Simulation summary

* one Ru atom adsorbed on bare NiSi(010) (Pnma, b < a and b < c): transition-state theory on r²SCAN+rVV10 (remark: this method missed its lab check on barriers; probably depends on the cell's size; the thin slab distorts; the surface is metastable, as it has a lower form) site-to-site jump frequency per path along the second-easiest direction at 25 °C 1.2e-43 s⁻¹, site-to-site jump frequency per path along the second-easiest direction at 100 °C 2.1e-32 s⁻¹, site-to-site jump frequency per path along the second-easiest direction at 250 °C 1.4e-19 s⁻¹, site-to-site jump frequency per path along the second-easiest direction at 400 °C 1.8e-12 s⁻¹